{"formula": "NbTeS4", "sg": "C2/m", "xc": "TASK", "density of states within about 0.4 eV of the Fermi level [states/eV per atom]": 0.481}
{"formula": "BaSrF2", "sg": "C2/m", "xc": "r2SCAN+SOC", "density of states within about 0.4 eV of the Fermi level [states/eV per atom]": 0.326}
{"formula": "Zr2Pt2Se7Te", "sg": "P3m1", "xc": "rVV10", "density of states within about 0.4 eV of the Fermi level [states/eV per atom]": 0.293, "shear modulus (Hill average) [GPa]": 24.06, "Young's modulus (Hill average) [GPa]": 60.66, "elastic constant C11 [GPa]": 119.3, "elastic constant C12 [GPa]": 34.80, "elastic constant C13 [GPa]": 22.04}
{"formula": "Pb3ZnSn2Te6", "sg": "Amm2", "case": "on the lattice of Pb3CdSn2Te6", "xc": "r2SCAN+SOC", "density of states within about 0.4 eV of the Fermi level [states/eV per atom]": 0.127}
{"formula": "ZrTi3Te8", "sg": "R-3m", "case": "-1% uniaxial strain along [1-100]", "xc": "HSE06+D3(BJ)", "density of states within about 0.4 eV of the Fermi level [states/eV per atom]": 0.246}
{"formula": "LaCr2Si2C", "sg": "P4/mmm", "xc": "PBEsol", "density of states within about 0.4 eV of the Fermi level [states/eV per atom]": 0.741}
{"formula": "Re4S4Te3Se", "sg": "R3m", "xc": "rev-vdW-DF2", "density of states within about 0.4 eV of the Fermi level [states/eV per atom]": 0.133}
{"formula": "Fe3Ge", "sg": "Pm-3n", "xc": "r²SCAN", "remark": "doubtful: two programs disagree under PBEsol", "density of states within about 0.4 eV of the Fermi level [states/eV per atom]": 0.427}
{"formula": "AuAg", "sg": "Pmma", "xc": "LDA", "density of states within about 0.4 eV of the Fermi level [states/eV per atom]": 0.278}
{"formula": "PdC2", "sg": "Pa-3", "case": "on the lattice of PdN2", "xc": "SCAN+rVV10", "density of states within about 0.4 eV of the Fermi level [states/eV per atom]": 0.286}
{"formula": "B12SiC", "sg": "R3m", "xc": "r²SCAN", "density of states within about 0.4 eV of the Fermi level [states/eV per atom]": 0.191, "highest zone-centre vibration of the computed cell [cm⁻¹]": 1090}
{"formula": "CuGeSb", "sg": "P213", "xc": "mBEEF", "density of states within about 0.4 eV of the Fermi level [states/eV per atom]": 0.442}
{"formula": "Pt3Pd6TlCd2", "sg": "C2/m", "xc": "rVV10", "density of states within about 0.4 eV of the Fermi level [states/eV per atom]": 0.834}
{"formula": "In5GaAs2Bi4", "sg": "C2", "case": "on the lattice of In5GaAs2Sb4", "xc": "PBEsol", "density of states within about 0.4 eV of the Fermi level [states/eV per atom]": 0.092}
{"formula": "Cu3AsSe3S", "sg": "R3m", "xc": "r2SCAN+D4", "density of states within about 0.4 eV of the Fermi level [states/eV per atom]": 0.407, "energy of mixing from Cu3AsS4 and Cu3AsSe4 in the P-43m structure [meV/atom]": 4.486}
{"formula": "Nb6C2ON3", "sg": "Cm", "case": "+2.4% biaxial strain in the (001) plane", "xc": "HSE06", "density of states within about 0.4 eV of the Fermi level [states/eV per atom]": 0.119, "energy relative to the unstrained cell [meV/atom]": 23.02, "mean in-plane stress, positive in tension [GPa]": 13.06}
{"formula": "ZrMnFeP2", "sg": "F222", "xc": "HSE06", "density of states within about 0.4 eV of the Fermi level [states/eV per atom]": 0.302}
{"formula": "Co6Zn3Si2Ge", "sg": "Cmmm", "xc": "OFR2", "density of states within about 0.4 eV of the Fermi level [states/eV per atom]": 0.553}
{"formula": "Ta6VCr2Co3", "sg": "Immm", "xc": "r²SCAN", "remark": "doubtful", "density of states within about 0.4 eV of the Fermi level [states/eV per atom]": 0.649, "spin polarisation near the Fermi level [%]": 46.39, "highest zone-centre vibration of the computed cell [cm⁻¹]": 282.8, "largest spin moment on one atom [μB]": 1.365, "energy of mixing from Ta2CrCo and Ta2VCo in the Fm-3m structure [meV/atom]": 3.834}
{"formula": "In3SbSe2", "sg": "Fmmm", "xc": "WC", "density of states within about 0.4 eV of the Fermi level [states/eV per atom]": 0.341}
{"formula": "Ba2Sr2ZnCd", "sg": "Amm2", "xc": "LDA (VWN)", "density of states within about 0.4 eV of the Fermi level [states/eV per atom]": 0.958}
{"formula": "Y6BiO12", "sg": "R-3", "xc": "r2SCAN-L", "density of states within about 0.4 eV of the Fermi level [states/eV per atom]": 0.608}
{"formula": "Sc6Se5S", "sg": "P-62m", "xc": "HSE06", "density of states within about 0.4 eV of the Fermi level [states/eV per atom]": 0.448, "highest zone-centre vibration of the computed cell [cm⁻¹]": 285.5, "energy of mixing from ScS and ScSe in the P63/mmc structure [meV/atom]": 4.193}
{"formula": "Ca3Pd6Sn2Pb", "sg": "C2/m", "xc": "HISS", "density of states within about 0.4 eV of the Fermi level [states/eV per atom]": 0.379, "energy of mixing from CaPd2Sn and CaPd2Pb in the R-3m structure [meV/atom]": 2.135}